Q: What does r²SCAN give for NbAs2 (space group C2/m)?
A: The K_0 is 135 GPa.

Task: estimate the GGA-PBEsol result for Pd5Co (space group Cmmm).
Answer: average transport spin polarization P (phonon scattering only) 75 %, maximum spin polarization of the phonon-limited current over all directions 81 %, magnitude of the average transport spin polarization (electron–phonon scattering only) 75 % and phonon-limited resistivity along the most conductive direction at room temperature 4.42 μΩ cm

Q: What does r²SCAN give for the (111) surface of Mn3LiGe2Te6 (space group C2/m)?
A: The surface formation energy is 0.33 J m⁻².

Task: estimate the r2SCAN+D4 result for TiSe7 (space group P21/m).
Answer: fraction of incident solar radiation absorbed by a flat surface 54 %, localized surface plasmon resonance quality factor −ε_1/ε_2 at 633 nm 0.00, spectral reflectance at 633 nm 46 % and difference in %R between polarizations (λ = 633 nm) 32 points